Simulation summary

r²SCAN run on rhodium tantalum oxide (RhTaO₄) (I4₁md), (100)-oriented surface finished: surface energy = 1.24 J/m²